First-principles data

We ran SCAN on the tantalum(V) oxide (010) surface (space group Cmmm, no. 65) (film thickness 13.1 Å) and found that its conduction band minimum below the vacuum level is 4.59 eV. Experiment gives Ta2O5 (phase not stated) an electron affinity of 3.3 eV.
When the antifluorite lithium sulphide (111) surface (space group Fm-3m, no. 225) (film thickness 6.6 Å) is calculated with TPSS, the conduction band minimum below the vacuum level is 1.03 eV.
When the (11-20) surface of CaCd2As2 (space group P-3m1) (4.5 Å film) is calculated with PBE+D3, the conduction band minimum below the vacuum level is 3.65 eV.
We ran PBE+D3(BJ) on a sheet of In4S3Te3 (space group Cm) (1 layer) (remark: doubtful) and found that its conduction band minimum below the vacuum level is 5.16 eV.
When a sheet of HfS3 (space group P21/m) (3 layers) is calculated with r²SCAN+D3(BJ), the conduction band minimum below the vacuum level is 4.75 eV.
We ran HSE06@PBE on a 2D sheet of Hf3S4Se2 (space group C2/m, no. 12) (1 ML) and found that its conduction band minimum below the vacuum level is 4.71 eV.
When the GaAl2P3 (010) surface (space group Cc, no. 9) (film thickness 5.8 Å) is calculated with GGA-PBE, the conduction band minimum below the vacuum level is 5.12 eV.
When the (0001) surface of α-quartz GeO2 (space group P3221) (7.6 Å film) is calculated with HSE06@PBE, the conduction band minimum below the vacuum level is 5.08 eV.
We ran GGA-PBEsol on the Ga3P2As (010) surface (space group Cm, no. 8) (film thickness 17.5 Å) and found that its conduction band minimum below the vacuum level is 4.23 eV.
We ran optB88-vdW on the Sn2SSe (11-20) surface (space group R-3m, no. 166) (film thickness 4.1 Å) and found that its conduction band minimum below the vacuum level is 3.64 eV.
When the GeSiO4 (110) surface (space group C2221, no. 20) (film thickness 15.2 Å) is calculated with PBE+D3, the conduction band minimum below the vacuum level is 4.32 eV.
When the A-type yttrium(III) oxide (0001) surface (space group P-3m1, no. 164) (film thickness 17.7 Å) is calculated with DFT-LDA, the conduction band minimum below the vacuum level is 2.38 eV. In the lab, Y2O3 (Ia-3) shows an electron affinity of 1.84 eV.
We ran GGA-PBEsol on the ferroelectric LN (11-20) surface (film thickness 10.3 Å) and found that its conduction band minimum below the vacuum level is 3.88 eV. Measurements on LiNbO3 (R3c) find an electron affinity of 1.5 eV.
When a 2D sheet of lead dibromide (space group Cmce, no. 64) (3 layers thick) is calculated with r²SCAN+rVV10, the conduction band minimum below the vacuum level is 4.17 eV.
When a 2D sheet of chromium silicon tritelluride (space group R-3, no. 148) (2 layers thick) is calculated with rev-vdW-DF2, the conduction band minimum below the vacuum level is 4.73 eV.
When the (110) face of anatase (titania) (film thickness 6.7 Å) is calculated with PBE+U, the conduction band minimum below the vacuum level is 3.62 eV. Experiment gives TiO2 (anatase, I41/amd) an electron affinity of 4.2 eV.
We ran PBE0@PBE on the t-hafnium dioxide (100) surface (film thickness 7.1 Å) and found that its conduction band minimum below the vacuum level is 1.10 eV. Measurements on HfO2 (phase not stated) find an electron affinity of 2.5 eV.
We ran r²SCAN on the (11-20) surface of CdHg2Te3 (space group P3m1) (6.9 Å film) and found that its conduction band minimum below the vacuum level is 3.99 eV.
When the (100) surface of In2TeS (space group Pmn21) (6.3 Å film) is calculated with HSE (remark: doubtful: the step to a band edge, which was taken from another method's bands, may not hold here), the conduction band minimum below the vacuum level is 4.69 eV.
We ran GGA-PBE on the (11-20) surface of layered hexagonal AlN (space group P63/mmc) (9.9 Å film) and found that its conduction band minimum below the vacuum level is 2.69 eV. Measurements on AlN (wurtzite, P63mc) find an electron affinity of 1.9 eV (298 K).
When the silver(I) selenide (010) surface (space group Cmcm, no. 63) (film thickness 15.5 Å) is calculated with HSE06@PBE, the conduction band minimum below the vacuum level is 4.20 eV.
We ran PW91 on the (110) surface of InAlN2 (space group I-42d) (8.3 Å film) and found that its conduction band minimum below the vacuum level is 4.33 eV.
We ran r²SCAN on the Ag4WO4 (110) surface (space group I4/mmm, no. 139) (film thickness 9.9 Å) and found that its conduction band minimum below the vacuum level is 3.77 eV.
When a 2D sheet of thallous fluoride is calculated with MS2, the conduction band minimum below the vacuum level is 2.33 eV.